| formula | symmetry | system | method | remark | result |
|---|---|---|---|---|---|
| the aqueous cleavage of the Ge-Ge bond of GeH2-Ge on an edge of a ten-atom cage cut from germanium and capped with H, as on a (100) face (a cluster model of germanium) by HF2⁻ | - | 3 further explicit waters, etchant at 1 mol/L, direct path with no adduct | ωB97M-V/SMD//B3LYP-D4 | this method missed its lab check; the change with temperature is unreliable; rough, as its top isn't a saddle; ωB97M-V's barriers for Ge and SiGe are far above those from measured etch rates | Gibbs free energy barrier at 80 °C (largest rise from the reactants or any preceding minimum) 149.1 kJ/mol; log₁₀(k_TST/s⁻¹) per bond (80 °C, [etchant] = 1 M) -9.2 |
| polar o-ZrO2 with 6.25% of the cations replaced by Ca and 3.12% of the O sites left vacant as compensation | - | (111) film at 0% biaxial strain, one quasi-random Zr30Ca2O62 cell, single domain, axis 1 the long one and 3 along the polarization as counted from fluorite | r²SCAN | not checked against measurements; the polar phase is strongly distorted | piezoelectric strain coefficient d33,f of a clamped thin film, normal to the film plane 1.70 pm/V |
| Ta2N | P-31m, trigonal | S at a vacancy trap on the N sublattice, the lowest of the inequivalent N sites, S next to 6 Ta, including the vacancy's formation, S taken from S2 gas, removed N referred to the pure element | r2SCAN+rVV10 on rescaled r2SCAN geometries | not checked against measurements | solution energy E_sol excluding zero-point energy 2.81 eV; dissolution energy with r2SCAN zero-point correction 2.88 eV |
| RhF6 on Al/Rh-terminated RhAl(110) with 15.8 preadsorbed Rh atoms per nm² | - | 1.01 nm² cell | optB88-vdW//rev-vdW-DF2 | the same calculation in rev-vdW-DF2 missed its lab check on clean surfaces; the surface itself rearranges; the program warned about an electronic state; an adsorbed state may be short-lived; it may split as it lands; the clean surface was searched harder than the layer | adsorption energy difference from the bare surface (positive if weaker) 1.27 eV |
| a-Al2O3 (7.2 OH/nm²) | - | C atom (bonded to 3 H and C; 2.6 Å above the adsorbate-free surface's top heavy atom) of intact adsorbed Zr(NEtMe)4, coverage 0.45 per nm² | HSE06 ΔSCF on r2SCAN+rVV10 geometries | its lab check passed, but had no case like this; one small patch, and a learned potential made the glass; the surface is metastable, as it has a lower form; at best metastable, as a reacted form is lower; a bond of the surface opens | C 1s binding energy (referenced to the vacuum level of the adsorbate-free surface, calibrated to one measured line) 289.73 eV |
| Hf(NEtMe)4 adsorbed on bare rutile SnO2(110) | - | coverage 0.58 per nm², intact | HSE06-D3//r2SCAN+rVV10 | not checked against measurements; partly dissociated, with a bond stretched by over 18%; depends on the slab's thickness; at best metastable, as a reacted form is lower in r2SCAN+rVV10 | E_slab+ads − E_slab − E_ads,free -3.82 eV |
| one fluorine atom introduced into the amorphous WSi2 structure | - | in one cell, at the most stable site, with nearby atoms Si 1.68, Si 2.22, Si 2.74 Å away, without zero-point energy | PBEsol on rescaled r2SCAN geometries | not checked against measurements; a cell of the glass isn't fully settled; a learned potential made the glass | solution energy E_sol at the lowest-energy site (per atom, referenced to F2 gas) -2.00 eV |
| ordered Mg0.75Cd0.25Te | P-43m, cubic | Mo at the Mg position, an ordered alloy | HSE | spin-orbit coupling matters here, and is left out; less sure for a partly filled d or f shell; the host's gap may be too narrow | (+2/+1) defect level above the top of the valence band 0.54 eV; (+2/+1) defect level below the bottom of the conduction band 2.22 eV; (+1/0) defect level above the top of the valence band 1.22 eV; (+1/0) defect level below the bottom of the conduction band 1.53 eV; (0/−1) defect level above the top of the valence band 2.14 eV; (0/−1) defect level below the bottom of the conduction band 0.61 eV |
| initially clean Mo(110) with 21.5 H atoms added per nm² | - | recoil ejection of H from the surface, kick along the outward normal to the H atom, which has 2 H-Mo bonds to the surface and is outermost, 0.84 nm² cell at 0 K | r²SCAN | - | average H-Mo bond length to the surface before the kick 1.88 angstrom; atoms-in-molecules (AIM) charge on the kicked H before the impulse -0.31 e; pre-recoil average Bader net charge of the molybdenum atoms bonded to it 0.48 e |
| intermediate in the aqueous oxidation of the Si-Si bond of SiH(OSiH3)(SiH3)-SiH3 (a cluster model of silicon's native oxide) by H2O2 with NH3 | - | 3 further explicit waters, etchant at 1 mol/L, its parts already together, multistep oxidation; at this point: adduct | B3LYP-D4/C-PCM | - | Si–Si distance to the leaving group 2.356 angstrom |
| amorphous Ga-Zn oxide (Ga:Zn = 5:1) | - | O atom (bonded to 3 Ga; to 4 Ga without the defect; 2.77 Å from the defect) at an O vacancy (charge +2; the missing O was bonded to 3 Ga; nearest metals Ga at 2.6 Å, Ga at 2.7 Å, Ga at 2.8 Å, Ga at 3.0 Å and Ga at 3.4 Å) | LAK on r2SCAN geometries | such values missed their lab check; a learned potential made the glass | ¹⁷O C_Q 4.05 MHz |
| the reaction Al(CH3)3* → Al(CH3)2* + CH3* on Al-terminated θ-CuAl2(001) precovered with 1.1 iPr-amd per nm² | - | 1.83 nm² cell, iPr-amd: N,N'-diisopropylacetamidinate | optB88-vdW//rev-vdW-DF2 | the same calculation in rev-vdW-DF2 missed its lab check on clean surfaces' barriers; the clean surface's cell may differ in width | difference in gas-referenced transition-state energy between the covered and clean surfaces (covered − clean) 0.08 eV |
| one additional Ir atom in a low-density amorphous SiO2 network | - | charge 0, mean over cells | PBEsol on r2SCAN geometries | not checked against measurements; the glass is a bond-switching model | migration barrier over 10 Å from the lowest-energy site 2.61 eV |
| As2Se3 | C2/m, monoclinic | Cd at the As position, on the 4i site with 6 Se neighbours at a mean 2.68 Å | r2SCAN+rVV10 | - | nearest-neighbour distance dNN of Cd (neighbour: Se), charge -1 2.72 angstrom; displacement of Cd from the lattice site in charge state -1 0.09 angstrom |
| an extra Ar atom in amorphous Ti37Al27C36 | - | in one cell, at the most stable site, with nearby atoms Ti 2.67, C 2.85, Al 2.89, Ti 2.89, Ti 3.12 Å away, without zero-point energy | RPBE on rescaled r2SCAN geometries | not checked against measurements; the glass itself settled at a site, which makes this unsure; a most stable site has a host atom moved to another place, and a lower one may have been missed; a learned potential made the glass | ΔE_sol,min per atom (Ar gas reference) 3.71 eV |
| Ga dangling bond back-bonded to three As atoms near the Al2O3/In0.5Ga0.5As(110) interface | - | 1.2 Å into the In0.5Ga0.5As from interface 1, the upper (110) face of In0.5Ga0.5As against Al2O3, total charge +1, reaction: Ga-H + H in a bond of the channel → bare Ga + H2 | HISS + transition-state theory with a kT/h prefactor | one path at one site in one model; the bonds that change differ from those named; not checked against measurements | log10(k_rev/s⁻¹) with zero-point energy correction at 125 °C -3.4; log10(k_rev/s⁻¹) with zero-point energy correction at 400 °C 3.5 |
| InSb (F-43m) with B on 3.12% of the In sites (4.5×10²⁰ cm⁻³) | - | periodic array of neutral dopants, at the undoped r2SCAN+rVV10 lattice, no spin-orbit coupling | r²SCAN | not checked against measurements; the doped cell's gap is inverted; the doped cell is a semimetal | dopant-induced VB edge shift (host-core reference) -0.008 eV; VBM spectral weight 96 %; projection of the VBM state onto B 0.3 %; CBM energy of the doped crystal relative to the pristine CBM, after alignment at the host cores -0.161 eV; CBM spectral weight 89 %; B character at the bottom of the conduction band 2.9 % |
| a-InGaZnO (In:Ga:Zn = 5:1:6) | - | In atom (with a share of the trapped electrons; neighbours O at 2.14, 2.19, 2.23 and 2.35 Å; nearest metal Zn at 2.53 Å; 2.51 Å from the defect) at interstitial H (charge -1; as a hydroxyl; nearest metals Zn at 2.3 Å, Zn at 2.4 Å, Zn at 2.5 Å, In at 2.5 Å and Zn at 2.8 Å) | r²SCAN | not checked against measurements; a learned potential made the glass; it may ionize in a larger cell; metals trap two of the electrons, and in HSE06 such forms are almost never as stable as charge +1; without the cell's charged background, about 0.2 eV higher per unit of positive charge; with the core hole its sign may differ | In 1s XPS binding energy shift (initial-state approximation) referenced to the mean of all In sites in the defect-free film 0.22 eV; initial-state In 1s core-level binding energy shift relative to the same atom in the defect-free structure 0.32 eV |
| HfO2/SiO2 on Si(110) | - | Si dangling bond (backed by three Si, a centre of the Pb family) with added F near the interface, 0.9 Å into the Si from interface 1, the upper (110) face of Si against SiO2 | HSE | one site in one model; the site was built around H, so may be tight; a lower structure may be missing; not checked against measurements | binding energy Eb (> 0 if bound) with respect to the F interstitial 6.5 Å deep in Si, for EF at the Si VBM 1.52 eV; binding energy relative to interstitial F at a depth of 6.5 Å in the Si (positive if bound) with the Fermi level at Si midgap 2.40 eV; energy cost of moving the bound F to an interstitial site 6.5 Å into the Si when the Fermi level lies at the Si conduction band minimum (CBM) 2.30 eV |
| AlN(10-10) (clean surface) | - | surface N atom (bonded to 3 Al, and to C of the adsorbate; 0.1 Å above the adsorbate-free surface's top heavy atom) beside reacted Sn(NMe2)4 (split into C4H12N2Sn (on Al and N), C2H6N (on Al and N) and C2H6N (on Al)), coverage 0.59 per nm² | r2SCAN+rVV10 | other products may be lower | shortest N-Al bond distance 1.88 angstrom; longest N-Al bond distance 1.98 angstrom; bond length between surface N and adsorbate C 1.48 angstrom |
| bare Pnma-NiSi(010) (shortest cell edge along b) | - | C atom (bonded to 3 H and N; one of 3 alike) of intact adsorbed NMe3, coverage 0.89 per nm² | RPBE ΔSCF on r2SCAN+rVV10 geometries | its lab check passed, but had no case like this; the thin slab distorts; the surface is metastable, as it has a lower form | C 1s BE (vs. EF, one-point calibration to experiment) 286.27 eV |
| OH⁻/N(CH3)4⁺-driven aqueous cleavage of the Si-O bond in the SiO_xN_y model cluster Si(NH2)(OH)2-OSiH3 | - | 3 further explicit waters, etchant at 1 mol/L, its parts already together, associative path | LC-ωPBE-D3(BJ)/SMD//B3LYP-D4 | this method missed its lab check; the change with temperature is unreliable | lg(k/s⁻¹) per bond from Eyring theory at 80 °C and c(preassociated etchant) = 1 mol/L 4.8 |
| CuAu-I ordered InGaAs2 | P-4m2 | Os on Ga's site, In and Ga in alternate (001) planes (the real alloy is mostly random), charge +1, atom: As with 1 Os at 2.37 Å, 1 Ga at 2.54 Å and 2 In at 2.67 Å, 2.4 Å from the defect | r²SCAN | - | ground-state Bader charge of As -0.46 e; change in As Bader charge relative to the perfect crystal 0.23 e |
| ordered Hf0.5Zr0.5O2 | Pc, monoclinic | W at the Hf position complexed with H in an interstitial position, polar orthorhombic phase, Hf and Zr in alternate (001) planes, charge -2, spin 1/2, about C1 symmetry, nucleus: H with 1 W at 1.71 Å, 1 Zr at 2.16 Å and 1 Hf at 2.21 Å, part of the defect, 1.71 Å from the atom with the most spin | r2SCAN on HSE06 geometries | - | isotropic hyperfine constant a of the ¹H nucleus -32.6 MHz; electron–nuclear dipolar coupling A_dip of ¹H (A∥ = A_iso + 2A_dip) 10.1 MHz; net spin within the atom's Voronoi cell 0.030 electrons |
| H-covered GaP(001)-2×2 | - | neutral Si atom on P's site, one H on each dimer, 1.18 nm² cell | rev-vdW-DF2//r2SCAN+rVV10 | r2SCAN+rVV10 missed its lab check | segregation energy from the ninth atomic layer to the top atomic layer (a covered site) (negative if favourable) -0.91 eV; segregation energy from the ninth atomic layer to the top atomic layer (a threefold site next to one anion) (negative if favourable) -0.39 eV; third-layer segregation energy relative to the ninth atomic layer (negative if favorable) -0.50 eV; ΔE_seg, 9th → 5th atomic layer (< 0 if favourable) -0.03 eV; segregation energy from the ninth to the seventh atomic layer (negative if favourable) -0.07 eV |
| clean Si(100) (p(2×2), buckled dimers) | - | one impact of a neutral 25 eV Br atom, incident along the normal, on a line that passes 1.79 Å from Si at the top and 0.84 Å from Si 1.4 Å below the top, slab at 0 K, depths below the host's highest atom, negative above it | r2SCAN molecular dynamics | one trajectory, not a mean | potential energy change ΔV at 41.1 fs along the trajectory 1.83 eV; potential energy change ΔV at 50.6 fs along the trajectory 3.36 eV; potential energy change ΔV at 166.2 fs along the trajectory 18.05 eV; potential energy change ΔV at 361.2 fs along the trajectory 11.00 eV; potential energy change ΔV at 511.2 fs along the trajectory 9.12 eV; potential energy change ΔV at 694.2 fs along the trajectory 5.70 eV |
| a-InGaZnO (In:Ga:Zn = 10:1:1) | - | O atom (bonded to 4 In; 2.84 Å from the defect) at an O vacancy with one H 3.1 Å away (charge -1; as H on metal; the missing O was bonded to 4 In; the metals nearest to the vacant site are In at 1.7 Å, In at 1.9 Å, In at 2.2 Å, In at 3.1 Å and In at 3.7 Å) | r²SCAN | not checked against measurements; a learned potential made the glass; it may ionize in a larger cell; metals trap two of the electrons, and in HSE06 such forms are almost never as stable as charge +1; without the cell's charged background, about 0.2 eV higher per unit of positive charge; with the core hole its sign may differ | O 1s XPS binding energy shift (initial-state approximation) referenced to the mean of all O sites in the defect-free film 0.32 eV; initial-state O 1s core-level binding energy shift relative to the same atom in the defect-free structure -0.10 eV |
| H-occupied O vacancy in amorphous In-Hf oxide with In:Hf = 5:1 | - | mean over sites | HSE06 (relaxed in HSE06) | a learned potential made the glass; not checked against measurements; in r2SCAN it would probably ionise first at some sites | lowest activation energy for one-step transfer of H from metal to oxygen forming OH, charge +1 1.23 eV |
| isolated Ti adatom on Al(100) | - | - | transition-state theory on RPBE with r2SCAN+rVV10's prefactor | the same calculation in r2SCAN+rVV10 missed its lab check on barriers; functionals disagree on its spin | rate constant k_hop(25 °C) per path, easiest direction 0.20 s⁻¹; rate constant k_hop(100 °C) per path, easiest direction 96 s⁻¹; rate constant k_hop(250 °C) per path, easiest direction 110000 s⁻¹; rate constant k_hop(400 °C) per path, easiest direction 5.3e+06 s⁻¹ |
| beta-Ga2O3 | C2/m, monoclinic | In at the Ga position complexed with Li at the Ga position, charge -1, spin 1/2, on the Ga site with 4 O at a mean 1.84 Å and the Ga site with 6 O at a mean 2.00 Å, about C1 symmetry, nucleus: Li with 4 O at 1.83 to 2.00 Å, part of the defect, 2.0 Å from the atom with the most spin | DD-PBE0 on HSE06 geometries | - | ⁷Li isotropic hyperfine coupling constant -2.66 MHz; dipolar HFCC A_dip of ⁷Li (A∥ = A_iso + 2A_dip) 3.07 MHz; CQ(⁷Li) -0.22 MHz; net spin within the atom's Voronoi cell -0.001 electrons |
| a-InGaZnO (In:Ga:Zn = 1:2:1) | - | O atom (bonded to 1 In, 1 Ga and 1 Zn; 3.07 Å from the defect) at an O vacancy (charge 0; the missing O was bonded to 2 Ga and 1 Zn; nearest metals Zn at 1.6 Å, Ga at 1.7 Å, Ga at 2.3 Å, Ga at 2.8 Å and Zn at 3.7 Å) | HSE06 on r2SCAN geometries | such values missed their lab check; a learned potential made the glass | ¹⁷O C_Q 4.10 MHz |
| amorphous In-Zn-O with In:Zn = 1:1 | - | In atom (bonded to 6 O; 2.86 Å from the defect) at an O vacancy with one H 2.0 Å away (charge -1; as H on metal; the missing O was bonded to 3 In and 1 Zn; the metals nearest to the vacant site are Zn at 1.5 Å, In at 2.0 Å, In at 2.3 Å, In at 2.8 Å and In at 3.0 Å) | HSE06 on r2SCAN geometries | such values missed their lab check, which had only other elements; a learned potential made the glass; it may ionize in a larger cell; metals trap two of the electrons, and in HSE06 such forms are almost never as stable as charge +1 | C_Q (e²qQ/h) of ¹¹⁵In -174 MHz |